| Crystal | System | Functional | Remark | Result |
|---|---|---|---|---|
| Ti–N bond scission in TiF3-NHTi(OH)3 (oxidized Ti nitride surface cluster) by aqueous H2O2 with retention of the O–O bond | 1 M etchant, 3 more waters treated explicitly, bond from the metal to the incoming group forms first | ωB97M-V/C-PCM//B3LYP-D4 | this method missed its lab check; includes the metal's uptake of water; the metal may hold too few waters; forms with a further bridge, which can be much lower, were left out | ΔG of INT3 vs. separated reactants (bond intact, new ligand other than H2O on the metal, 25 °C) -113.6 kJ mol⁻¹; Gibbs free energy of the fourth transition state (Ti-N bond cleavage) relative to the separated reactants at 25 °C -94.7 kJ mol⁻¹; free energy of the product complex with respect to the isolated reactants at 25 °C -180.6 kJ mol⁻¹ |
| aqueous Si-N scission with H3PO4 as the etching species (SiF3-N(CH3)SiH3 cluster for SiCN) | 3 extra explicit H2O, [etchant] = 1 M, associative pathway | r2SCAN-D4/SMD//B3LYP-D4 | this method missed its lab check | G(INT3, adduct) − G(separated reactants) at 25 °C -38.6 kJ mol⁻¹; free energy of the product complex with respect to the isolated reactants at 25 °C -64.8 kJ mol⁻¹ |
| scission by HF(aq) with H3PO4(aq) of the Si–N bond in the Si(NH2)(OH)2-NHSiH3 cluster model of SiN_x | associative mechanism, 3 additional explicit waters, preformed etchant complex at 1 mol/L | ωB97M-V/C-PCM//B3LYP-D4 | this method missed its lab check | G(INT3, adduct) − G(separated reactants) at 25 °C -73.0 kJ mol⁻¹; free energy of TS4 (3 hydrogen transfers) relative to the isolated reactants at 25 °C -7.5 kJ mol⁻¹; free energy ΔG of the fourth reaction intermediate referenced to infinitely separated reactants (adduct, 25 °C) -12.7 kJ mol⁻¹; Gibbs energy at 25 °C of the fifth transition state, in which the silicon–oxygen bond breaks, measured from the separate reactants -7.5 kJ mol⁻¹; free energy of intermediate 5 (adduct) at 25 °C with respect to the separated reactants -54.4 kJ mol⁻¹; free energy of the product complex with respect to the isolated reactants at 25 °C -82.4 kJ mol⁻¹ |
| aqueous reaction Si(NH2)2NH(SiH2NH)3 (ring cluster model of silicon nitride) + H3O⁺ with acid hydrolysis of the Si–N bond at Si(NH2)2-NH | 3 extra explicit H2O, [etchant] = 1 M, associative pathway | ωB97M-V/SMD//B3LYP-D4 | this method missed its lab check | G(INT3, adduct) − G(separated reactants) at 25 °C -38.4 kJ mol⁻¹; free energy ΔG of the fourth reaction intermediate referenced to infinitely separated reactants (adduct, 25 °C) -38.5 kJ mol⁻¹; Gibbs free energy of the fourth transition state (Si-N bond cleavage) relative to the separated reactants at 25 °C -27.6 kJ mol⁻¹; free energy of the product complex with respect to the isolated reactants at 25 °C -102.7 kJ mol⁻¹ |
| aqueous cleavage of the Si-O bond of SiF-O at a corner of the prism Si6O9, on the edge between its two triangles, whose other corners bear H (a cluster model of SiO2) by water | associative pathway in pure water, 3 extra explicit H2O | PBE0-D3(BJ)/SMD//B3LYP-D4 | this method missed its lab check | G(INT3, adduct) − G(separated reactants) at 25 °C 60.0 kJ mol⁻¹; Gibbs free energy of the fourth transition state (Si-O bond cleavage) relative to the separated reactants at 25 °C 62.5 kJ mol⁻¹; free energy of the product complex with respect to the isolated reactants at 25 °C 5.9 kJ mol⁻¹ |